Computed values

Calculations on Hg2Be3SSe4 (R3m) with r²SCAN yield a V/N of 21.1 A^3/atom.
Calculations on Al7PAs4Sb2 (R3m) with B3LYP yield a theoretical bandgap energy of 1.66 eV.
Calculations on Ga5N2P2Sb (I-4m2) with r²SCAN (remark: doubtful: a label or description may not fit the structure that was computed) yield a mean distance between the Ga site and its first-shell neighbors of 2.189 Å.
With GGA-PBEsol, we obtain for SrCuSn (P6_3/mmc) a frequency of the lowest Γ-point optical mode (negative values denote imaginary frequencies) of 57.36 cm^-1.
With r²SCAN+D3(BJ), we obtain for HfVSn2S8 (P3m1) a V/N of 21.4 A^3/atom.
With HSE06, we obtain for Li3AgLu4Te8 (P-3m1) a lowest photon energy hν with α ≥ 10 μm⁻¹ of 2.551 eV, an optical reflectance for 589 nm light of 28.97 %, a refractive index at a wavelength of 589 nm of 3.329, an Im(ñ) at 589 nm of 0.070, a refractive index at a wavelength of 193 nm of 2.011 and an Im(ñ) at 193 nm of 2.406.
Calculations on Ni12In2AlGa (I4/mmm) (-0.8% (001) biaxial strain) with PET-OMat-S (machine-learned potential) yield a strain energy per atom of 0.840 meV/atom and an avg. in-plane stress (+ = tension) of -1.408 GPa.
Calculations on ScBiSe3 (P-1) with SevenNet-l3i5 (machine-learned potential) yield a formation energy from the elements of -1.01 eV atom⁻¹.